DFT results

Mg6Ag2Ga [#164], neutral Ga on the Ag site (Ga_Ag), calculated in a cell of 36 atoms by r²SCAN → average DOS within approximately ±0.4 eV of the Fermi level 0.290 states/eV per atom